hydroxylated ZrO2(-111) in the monoclinic phase, with 4.5 bridging OH/nm², reaction [C6H5N]H* + Ru(EtCp)2 → [C6H5N]Ru(EtCp)* + EtCpH (Ru(EtCp)2 = bis(ethylcyclopentadienyl)ruthenium) at a full inhibitor layer of aniline (bound by aniline + OH* → C6H6N* + H2O; 2.3 per nm²), less one molecule per cell,, 1.33 nm² supercell, gas pressure 10 Pa; transition-state theory on rev-vdW-DF2//r2SCAN+rVV10 (remark: not checked against measurements; with estimated vibrations); log10 of the net rate per site in s⁻¹ at 150 °C, ignoring competing reactions -24.0; log10 of the net rate per site in s⁻¹ at 250 °C, ignoring competing reactions -19.8; log10 of the net rate per site in s⁻¹ at 350 °C, ignoring competing reactions -16.9
OH- and NH-terminated β-Si3N4(0001) (6.0 OH/nm², 6.0 NH/nm²), reaction O-H* + Hf(OiPr)4 → O-Hf(OiPr)3* + iPrOH (Hf(OiPr)4 = tetraisopropoxohafnium), 1.50 nm² supercell, gas pressure 10 Pa; transition-state theory on optB88-vdW//r2SCAN+rVV10 (remark: r2SCAN+rVV10 missed its lab check on sticking probabilities; the slab has a lower form); log10 of the net rate per site in s⁻¹ at 150 °C, ignoring competing reactions 4.1; log10 of the net rate per site in s⁻¹ at 250 °C, ignoring competing reactions 4.1; log10 of the net rate per site in s⁻¹ at 350 °C, ignoring competing reactions 4.0; log10 of the net rate per site in s⁻¹ at 450 °C, ignoring competing reactions 4.0
amorphous SiO2 with 4.1 OH per nm², reaction CF3C2H4SH → C3H4F3S* + H* (by S-H scission, opening one of the surface's Si-O bonds), 1.45 nm² cell, gas at 10 Pa; transition-state theory on HSE06-D3(BJ)//r2SCAN+rVV10 (remark: r2SCAN+rVV10 missed its lab check on sticking probabilities; a lower path may exist; one patch of a glass that a learned potential made; the product can fall back, so it assumes a further step that takes 1 s; the slab has a lower form; with estimated vibrations); log10 of the net rate per site in s⁻¹ at 150 °C, ignoring competing reactions -10.5; log10 of the net rate per site in s⁻¹ at 250 °C, ignoring competing reactions -9.8; log10 of the net rate per site in s⁻¹ at 350 °C, ignoring competing reactions -10.5; log10 of the net rate per site in s⁻¹ at 450 °C, ignoring competing reactions -11.0
Ru(0001) (clean surface), reaction HfCp2Cl2 → Hf(C5H5)2Cl* + Cl* (HfCp2Cl2 = dichlorobis(cyclopentadienyl)hafnium) at a full inhibitor layer of acetic acid (bound by AcOH → C2H3O2* + ½ H2; 7.6 per nm²), 1.57 nm² supercell, gas pressure 10 Pa; transition-state theory on optB88-vdW//r2SCAN+rVV10 (remark: not checked against measurements; a surface atom is drawn up, over an unknown barrier; an inhibitor lifts off the surface, over an unknown barrier; from a constrained structure, not a true saddle; includes a rearrangement of the surface; the final products' energy is unknown; the inhibitors move aside, over an unknown barrier; with estimated vibrations); log10 of the net rate per site in s⁻¹ at 150 °C, ignoring competing reactions -39.6; log10 of the net rate per site in s⁻¹ at 250 °C, ignoring competing reactions -32.4; log10 of the net rate per site in s⁻¹ at 350 °C, ignoring competing reactions -27.6
bare Cu(111), reaction HfCp(NMe2)3 → Hf(C5H5)(NMe2)2* + NMe2* (HfCp(NMe2)3 = (cyclopentadienyl)tris(dimethylamido)hafnium) at a full inhibitor layer of pivalic acid (bound by tBuCOOH → C5H9O2* + ½ H2; 3.4 per nm²), 1.48 nm² cell, gas at 10 Pa; transition-state theory on rev-vdW-DF2//r2SCAN+rVV10 (remark: not checked against measurements; a structure isn't fully relaxed; from a constrained structure, not a true saddle; the final products' energy is unknown; the inhibitors move aside, over an unknown barrier; with estimated vibrations); log10 of the net rate per site in s⁻¹ at 150 °C, ignoring competing reactions -45.5; log10 of the net rate per site in s⁻¹ at 250 °C, ignoring competing reactions -37.9; log10 of the net rate per site in s⁻¹ at 350 °C, ignoring competing reactions -32.7
Si(100)-(2×1):H with one H per dimer atom, reaction PCl3 → PCl2* + Cl*, 1.18 nm² supercell, gas pressure 10 Pa; transition-state theory on ωB97M-V//r2SCAN+rVV10 (remark: r2SCAN+rVV10 missed its lab check on sticking probabilities; with estimated vibrations); log10 of the net rate per site in s⁻¹ at 150 °C, ignoring competing reactions -17.3; log10 of the net rate per site in s⁻¹ at 250 °C, ignoring competing reactions -14.0; log10 of the net rate per site in s⁻¹ at 350 °C, ignoring competing reactions -11.8; log10 of the net rate per site in s⁻¹ at 450 °C, ignoring competing reactions -10.1
bare Co(0001), reaction Hf(NMe2)4 → C8H23HfN4* + H* (by C-H scission; Hf(NMe2)4 = tetrakis(dimethylamido)hafnium) at a full inhibitor layer of aniline (bound by aniline → C6H6N* + ½ H2; 2.0 per nm²), less one molecule per cell,, 1.47 nm² cell, gas at 10 Pa; transition-state theory on r2SCAN+rVV10 (remark: not checked against measurements; assumes that the H is carried off; no path to this product was searched; with estimated vibrations); log10 of the net rate per site in s⁻¹ at 150 °C, ignoring competing reactions 0.7; log10 of the net rate per site in s⁻¹ at 250 °C, ignoring competing reactions -0.5; log10 of the net rate per site in s⁻¹ at 350 °C, ignoring competing reactions -1.2
OH-terminated disordered RuO2 layer on Ru(0001) at 3.8 OH/nm², modelling native ruthenium oxide, reaction [C4H12NSi]* + Ru(tmm)(CO)3 → [C4H12NSi]Ru(tmm)(CO)2* + CO (Ru(tmm)(CO)3 = tricarbonyl(trimethylenemethane)ruthenium) at a full inhibitor layer of bis(dimethylamino)dimethylsilane (bound by SiMe2(NMe2)2 + H* → SiC4H12N* + C2H7N; 1.9 per nm²), less one molecule per cell,, 1.57 nm² supercell, gas pressure 10 Pa; transition-state theory on r2SCAN+rVV10 (remark: not checked against measurements; an unconfirmed saddle; one patch of a glass that a learned potential made; the separated products may be too high; with estimated vibrations); log10 of the net rate per site in s⁻¹ at 150 °C, ignoring competing reactions -15.4; log10 of the net rate per site in s⁻¹ at 250 °C, ignoring competing reactions -12.7; log10 of the net rate per site in s⁻¹ at 350 °C, ignoring competing reactions -10.8
amorphous HfO2 with 6.7×10¹⁴ OH/cm², reaction O-H* + Hf(MeCp)2Me(OMe) → O-Hf(MeCp)2Me* + MeOH (Hf(MeCp)2Me(OMe) = methoxo(methyl)bis(methylcyclopentadienyl)hafnium) at a full inhibitor layer of aniline (bound by aniline + OH* → C6H6N* + H2O; 4.2 per nm²), 1.19 nm² supercell, gas pressure 10 Pa; transition-state theory on HSE06-D3(BJ)//r2SCAN+rVV10 (remark: not checked against measurements; a surface atom is drawn up, over an unknown barrier; from a constrained structure, not a true saddle; one patch of a glass that a learned potential made; the final products' energy is unknown; with estimated vibrations); log10 of the net rate per site in s⁻¹ at 150 °C, ignoring competing reactions -40.7; log10 of the net rate per site in s⁻¹ at 250 °C, ignoring competing reactions -33.7; log10 of the net rate per site in s⁻¹ at 350 °C, ignoring competing reactions -28.9
TiN(111), with a full layer of O in the places of the next N, and H on one O in three, reaction [C5H13O2Si]* + Ru(tmm)(CO)3 → [C5H13O2Si]Ru(tmm)(CO)2* + CO (Ru(tmm)(CO)3 = tricarbonyl(trimethylenemethane)ruthenium) at a full inhibitor layer of trimethoxy(propyl)silane (bound by Si(nPr)(OMe)3 + H* → SiC5H13O2* + CH4O; 1.8 per nm²), less one molecule per cell,, 1.62 nm² cell, gas at 10 Pa; transition-state theory on r2SCAN+rVV10 (remark: not checked against measurements; with estimated vibrations); log10 of the net rate per site in s⁻¹ at 150 °C, ignoring competing reactions -13.7; log10 of the net rate per site in s⁻¹ at 250 °C, ignoring competing reactions -11.2; log10 of the net rate per site in s⁻¹ at 350 °C, ignoring competing reactions -9.4
Mo(110) (clean surface), reaction MoCl5 → MoCl4* + Cl* at a full inhibitor layer of thiophene (bound by thiophene → C4H4S*; 2.6 per nm²), less one molecule per cell,, 1.54 nm² supercell, gas pressure 10 Pa; transition-state theory on rev-vdW-DF2//r2SCAN+rVV10 (remark: not checked against measurements; an upper limit; with estimated vibrations); log10 of the net rate per site in s⁻¹ at 250 °C, ignoring competing reactions 4.1; log10 of the net rate per site in s⁻¹ at 400 °C, ignoring competing reactions 4.1; log10 of the net rate per site in s⁻¹ at 550 °C, ignoring competing reactions 4.0
bare W(110), reaction Hf(NMe2)4 → Hf(NMe2)3* + NMe2* (Hf(NMe2)4 = tetrakis(dimethylamido)hafnium) at a full inhibitor layer of butylphosphonic acid (bound by BuPO3H2 → PC4H10O3* + ½ H2; 5.4 per nm²), less one molecule per cell,, 1.48 nm² cell, gas at 10 Pa; transition-state theory on r2SCAN+rVV10 (remark: not checked against measurements; from a constrained structure, not a true saddle; the final products' energy is unknown; the inhibitors move aside, over an unknown barrier; the reference layer relaxed to a lower form; with estimated vibrations); log10 of the net rate per site in s⁻¹ at 150 °C, ignoring competing reactions -95.7; log10 of the net rate per site in s⁻¹ at 250 °C, ignoring competing reactions -78.8; log10 of the net rate per site in s⁻¹ at 350 °C, ignoring competing reactions -67.3
AlN(0001) surface terminated by NH2 on three quarters of the top Al and by NH3 on the remaining quarter, reaction NH2* + aniline → NHPh* + NH3, 1.00 nm² supercell, gas pressure 10 Pa; transition-state theory on ωB97M-V//r2SCAN+rVV10 (remark: r2SCAN+rVV10 missed its lab check on sticking probabilities; a higher saddle may lie on the way; other bonds change too; the polar slab has an unscreened field; the saddle may be that of another motion); log10 of the net rate per site in s⁻¹ at 150 °C, ignoring competing reactions -15.1; log10 of the net rate per site in s⁻¹ at 250 °C, ignoring competing reactions -12.4; log10 of the net rate per site in s⁻¹ at 350 °C, ignoring competing reactions -10.4; log10 of the net rate per site in s⁻¹ at 450 °C, ignoring competing reactions -9.0
amorphous Al2O3 with 7.2×10¹⁴ OH/cm², reaction HfCp2Me2 → Hf(C5H5)2Me* + Me* (HfCp2Me2 = bis(cyclopentadienyl)dimethylhafnium), 1.11 nm² supercell, gas pressure 10 Pa; transition-state theory on HSE06-D3(BJ)//r2SCAN+rVV10 (remark: r2SCAN+rVV10 missed its lab check on sticking probabilities; includes a surface proton's move; one patch of a glass that a learned potential made; other bonds change too; the product can fall back, so it assumes a further step that takes 1 s; the slab has a lower form; with estimated vibrations); log10 of the net rate per site in s⁻¹ at 150 °C, ignoring competing reactions -4.6; log10 of the net rate per site in s⁻¹ at 250 °C, ignoring competing reactions -4.2; log10 of the net rate per site in s⁻¹ at 350 °C, ignoring competing reactions -4.1; log10 of the net rate per site in s⁻¹ at 450 °C, ignoring competing reactions -4.9
amorphous WO3 with an OH density of 4.1 nm⁻², as a model of native W oxide, reaction O-[C3H9Si]* + MoCl5 → O-MoCl4* + [C3H9Si]Cl at a full inhibitor layer of (dimethylamino)trimethylsilane (bound by SiMe3(NMe2) + H* → SiC3H9* + C2H7N; 2.7 per nm²), less one molecule per cell,, 1.46 nm² supercell, gas pressure 10 Pa; transition-state theory on rev-vdW-DF2//r2SCAN+rVV10 (remark: not checked against measurements; an unconfirmed saddle; one patch of a glass that a learned potential made; other bonds change too; with estimated vibrations); log10 of the net rate per site in s⁻¹ at 250 °C, ignoring competing reactions -19.4; log10 of the net rate per site in s⁻¹ at 400 °C, ignoring competing reactions -15.2; log10 of the net rate per site in s⁻¹ at 550 °C, ignoring competing reactions -12.4
amorphous Ta2O5 with 4.7 OH per nm², reaction O-H* + Ru(EtCp)2 → O-Ru(EtCp)* + EtCpH (Ru(EtCp)2 = bis(ethylcyclopentadienyl)ruthenium) at a full inhibitor layer of acetylacetone (enol) (bound by Hacac + OH* → C5H7O2* + H2O; 3.1 per nm²), 1.27 nm² cell, gas at 10 Pa; transition-state theory on optB88-vdW//r2SCAN+rVV10 (remark: not checked against measurements; crowded by its periodic images; no saddle was found; one patch of a glass that a learned potential made; the products lie above the transition state; the slab has a lower form; with estimated vibrations); log10 of the net rate per site in s⁻¹ at 150 °C, ignoring competing reactions -10.3; log10 of the net rate per site in s⁻¹ at 250 °C, ignoring competing reactions -8.7; log10 of the net rate per site in s⁻¹ at 350 °C, ignoring competing reactions -7.6
amorphous TiO2 with 4.1×10¹⁴ OH/cm², reaction O-H* + MoO2Cl2 → O-MoO2Cl* + HCl at a full inhibitor layer of acetylacetone (enol) (bound by Hacac + OH* → C5H7O2* + H2O; 2.0 per nm²), less one molecule per cell,, 1.46 nm² supercell, gas pressure 10 Pa; transition-state theory on r2SCAN+rVV10 (remark: not checked against measurements; from a constrained structure, not a true saddle; one patch of a glass that a learned potential made; with estimated vibrations); log10 of the net rate per site in s⁻¹ at 250 °C, ignoring competing reactions 3.2; log10 of the net rate per site in s⁻¹ at 400 °C, ignoring competing reactions 2.3; log10 of the net rate per site in s⁻¹ at 550 °C, ignoring competing reactions 1.8
amorphous InGaZnO4 with 6.9×10¹⁴ OH/cm², reaction O-H* + Hf(NMe2)4 → O-Hf(NMe2)3* + HNMe2 (Hf(NMe2)4 = tetrakis(dimethylamido)hafnium) at a full inhibitor layer of aniline (bound by aniline + OH* → C6H6N* + H2O; 4.3 per nm²), 1.16 nm² supercell, gas pressure 10 Pa; transition-state theory on rev-vdW-DF2//r2SCAN+rVV10 (remark: not checked against measurements; a higher saddle may lie on the way; may be too low, as electrons probably enter the slab's coarsely sampled conduction band; one patch of a glass that a learned potential made; the slab has a lower form; with estimated vibrations); log10 of the net rate per site in s⁻¹ at 150 °C, ignoring competing reactions -42.7; log10 of the net rate per site in s⁻¹ at 250 °C, ignoring competing reactions -35.7; log10 of the net rate per site in s⁻¹ at 350 °C, ignoring competing reactions -30.8
wurtzite CoO(0001) with 5.7 bridging OH per nm² (a model of cobalt's native oxide), reaction Hf(OiPr)4 → Hf(OiPr)3* + OiPr* (Hf(OiPr)4 = tetraisopropoxohafnium), 1.40 nm² cell, gas at 10 Pa; transition-state theory on HSE06-D3(BJ)//r2SCAN+rVV10 (remark: r2SCAN+rVV10 missed its lab check on sticking probabilities; includes a rearrangement of the surface; the product can fall back, so it assumes a further step that takes 1 s; the saddle may be that of another motion; with estimated vibrations); log10 of the net rate per site in s⁻¹ at 150 °C, ignoring competing reactions -5.2; log10 of the net rate per site in s⁻¹ at 250 °C, ignoring competing reactions -4.2; log10 of the net rate per site in s⁻¹ at 350 °C, ignoring competing reactions -3.5; log10 of the net rate per site in s⁻¹ at 450 °C, ignoring competing reactions -3.1
Cu2O(100) with 5.6 bridging OH per 100 Å² (model for the native oxide on copper), reaction [C6H6N]* + MoCl5 → Cl* + [C6H6N]MoCl4 at a full inhibitor layer of aniline (bound by aniline + OH* → C6H6N* + H2O; 4.2 per nm²), 1.43 nm² supercell, gas pressure 10 Pa; transition-state theory on r2SCAN+rVV10 (remark: not checked against measurements; a surface atom is drawn up, over an unknown barrier; from a constrained structure, not a true saddle; in the adsorbed product the ligand only bridges to the surface; its electronic state is in doubt; other bonds change too; the adsorbed precursor is ionized, so this holds only at about one per cell; with estimated vibrations); log10 of the net rate per site in s⁻¹ at 250 °C, ignoring competing reactions -9.4; log10 of the net rate per site in s⁻¹ at 400 °C, ignoring competing reactions -7.3; log10 of the net rate per site in s⁻¹ at 550 °C, ignoring competing reactions -5.9
hydroxylated hexagonal La2O3(0001), with 10.0 OH per nm², reaction OH* + aniline → NHPh* + H2O, 1.20 nm² cell, gas at 10 Pa; transition-state theory on optB88-vdW//r2SCAN+rVV10 (remark: r2SCAN+rVV10 missed its lab check on sticking probabilities; includes a rearrangement of the surface; the slab has a lower form; the surface has many forms, and lower ones may exist); log10 of the net rate per site in s⁻¹ at 150 °C, ignoring competing reactions -3.7; log10 of the net rate per site in s⁻¹ at 250 °C, ignoring competing reactions -2.4; log10 of the net rate per site in s⁻¹ at 350 °C, ignoring competing reactions -1.6; log10 of the net rate per site in s⁻¹ at 450 °C, ignoring competing reactions -0.9
Si0.5Ge0.5(100)(2×1) at 1 ML H coverage (one H on each dimer atom), reaction Ge-H* + HfCl4 → Ge-Cl* + HfHCl3, 1.22 nm² supercell, gas pressure 10 Pa; transition-state theory on rev-vdW-DF2//r2SCAN+rVV10 (remark: this method missed its lab check on sticking probabilities; one random arrangement of the alloy; with estimated vibrations); log10 of the net rate per site in s⁻¹ at 150 °C, ignoring competing reactions -9.5; log10 of the net rate per site in s⁻¹ at 250 °C, ignoring competing reactions -7.2; log10 of the net rate per site in s⁻¹ at 350 °C, ignoring competing reactions -5.9; log10 of the net rate per site in s⁻¹ at 450 °C, ignoring competing reactions -5.1